First-principles data

According to HSE06@PBE, the (110) surface of GaP (gallium phosphide) (film thickness 7.8 Å) has a VBM depth below vacuum of 5.82 eV. When it is measured, the ionisation energy is 5.98 eV (single crystal, (110) face, 1x1 surface). According to DFT (LDA), the (100) InGaPAs surface (Pmn2_1) (film thickness 8.3 Å) has a VBM depth below vacuum of 5.27 eV. According to DFT (r2SCAN), the (110) surface of magnesium zinc oxide (Mg3ZnO4) (P4/mmm) (film thickness 6.3 Å) has a VBM depth below vacuum of 4.92 eV. According to PBE+D3(BJ), the (11-20) Cd2SSe surface (P3m1) (film thickness 6.3 Å) has a VBM depth below vacuum of 5.95 eV. According to vdW-DF2, the (11-20) wurtzite zinc sulfide surface (P6_3mc) (film thickness 3.8 Å) has a VBM depth below vacuum of 6.68 eV. When ZnS (phase not stated) is measured, the ionisation energy is 7.5 eV (photothreshold). According to DFT (PBEsol), the (001) TiGe2O6 surface (C2) (film thickness 11.6 Å) has a VBM depth below vacuum of 8.34 eV. According to DFT (PBEsol), the (11-20) InGaNAs surface (P3m1) (film thickness 5.6 Å) has a VBM depth below vacuum of 5.15 eV. At the r2SCAN+D3(BJ) level, a sheet of Hf2ZrTiN4Br4 (Fmm2) (1 layer) (remark: doubtful) shows a VBM depth below vacuum of 6.67 eV.